With PET-OMAD-S (machine-learned potential), we obtain for Ga2AlInAs2Sb2 (C2/m) an aggregate compressional wave velocity VP of 3.905 km s⁻¹, a polycrystalline shear wave velocity of 2.105 km s⁻¹ and a Debye temperature from elastic wave velocities of 231.7 K.
With DFT (LDA), we obtain for NiSi₂Y₂ (010) (C2/m, #12) (8.3 Å slab) a workfunction of 3.33 eV.
With hybrid DFT (HSE06), we obtain for OSc₃ (101̄0) (R3̄c, #167) (8.1 Å slab) a workfunction of 3.15 eV.
With DFT (r2SCAN), we obtain for a neutral C vacancy in Ti5CN4 (I4/mmm) (50-atom cell) a density of states within about 0.4 eV of the Fermi energy of 0.393 states/eV per atom.